Calculated properties

Within r2SCAN ΔSCF on r2SCAN+rVV10 geometries, a surface Pt atom (bonded to 9 Pt, and to Cl of the adsorbate; level with the adsorbate-free surface's top heavy atom; one of 4 alike) beside the adsorbed product of the step TaCl5 → TaCl4* + Cl* on bare Pt(111) (coverage 0.94 per nm²) (remark: its lab check passed, but had no case like this; the program warned about the relaxation's electronic state; the product may have lower forms) is found to have a Pt 4f7/2 binding energy (referenced to the Fermi level, calibrated to one measured line) of 71.00 eV, a Pt 4f7/2 binding energy shift relative to the substrate peak of -0.06 eV, a Pt 4f7/2 BE shift from the substrate line (initial-state part only) of -0.19 eV and a Pt 4f7/2 core-level shift from the substrate line (final-state part only) of 0.13 eV.